Simulation summary

When Al₃Cu₇ (space group Cm) (at the lattice parameters of Ni₃Cu₇) is calculated with PBEsol, the density of states within about 0.2 eV of the Fermi level is 0.289 states/eV per atom.
We ran HSE06 on In₂GaS (space group Cmcm) ((010) biaxial strain, ε∥ = -3%, ε⊥ = 0) and found that its density of states within about 0.2 eV of the Fermi level is 0.270 states/eV per atom and its mean in-plane stress, positive in tension is -4.096 GPa.
When Sc₄Pd₃Au (space group Pm) is calculated with HSE06, the density of states within about 0.2 eV of the Fermi level is 0.510 states/eV per atom.
We ran LDA on Hf4C3O (space group R-3m) and found that its density of states within about 0.2 eV of the Fermi level is 0.284 states/eV per atom.
When Cr2TiTe2Se2 (space group Cm) (-1.5% uniaxial strain along [100]) is calculated with SOGGA11, the density of states within about 0.2 eV of the Fermi level is 0.617 states/eV per atom, the spin polarisation near the Fermi level is 42.49 % and the largest spin moment on one atom is 3.084 μB.
When TaZr₄W₅ (space group P4/mmm) is calculated with HSE06, the density of states within about 0.2 eV of the Fermi level is 1.141 states/eV per atom, the shear modulus (Hill average) is 42.83 GPa, the Young's modulus (Hill average) is 119.1 GPa, the elastic constant C11 is 230.8 GPa, the elastic constant C12 is 171.8 GPa and the elastic constant C13 is 151.9 GPa.
We ran PBEsol on Mg4Rh2PtAu (space group R-3m) (+1% biaxial strain in the (0001) plane, other dimensions held) and found that its density of states within about 0.2 eV of the Fermi level is 0.190 states/eV per atom, its energy relative to the unstrained cell is 2.747 meV/atom and its mean in-plane stress, positive in tension is 2.933 GPa.
When LaZnGa₂Al₄ (space group P4/mmm) is calculated with HSE12s (remark: doubtful), the density of states within about 0.2 eV of the Fermi level is 0.278 states/eV per atom.
When PtNi₄ (space group I4/m) (under biaxial strain of +2.4% in the (001) plane) is calculated with v2-sregTM, the density of states within about 0.2 eV of the Fermi level is 1.309 states/eV per atom, the spin polarisation near the Fermi level is -73.28 % and the largest spin moment on one atom is 0.711 μB.
We ran PBEsol on NbRhAu (space group I4mm) and found that its density of states within about 0.2 eV of the Fermi level is 0.651 states/eV per atom and its mean Fermi velocity is 3.438 10⁵ m/s.
We ran WC on IrSi (space group P2₁/c) and found that its density of states within about 0.2 eV of the Fermi level is 0.107 states/eV per atom.
When Ru₃Ga₂B₂ (space group Cmmm) is calculated with HSE06, the density of states within about 0.2 eV of the Fermi level is 0.249 states/eV per atom.